First-principles data

crystal; symmetry; system; method; remark; result
Rb₄AlIn₂GaAs₄O₂; P1; -; DFT-PBEsol; doubtful; hole mass (harmonic mean over directions) 0.355 m_e
Sr-Bi compound Sr₅Bi₃; P6₃/mcm; Sr-site Ca (3-fold site), substituted fraction x = 1/20; HSEsol; -; density of states within about 0.4 eV of the Fermi level 0.236 states/eV per atom
In2Sb2Te5S; Cm; -; DFT (LDA); -; formation energy -0.24 eV/atom
V-Mo compound V₅Mo₃; P4/mmm; Mo-site Nb (site 2 of 2), substituted fraction x = 1/12; r2SCAN+D3(BJ); -; substitution energy 0.52 eV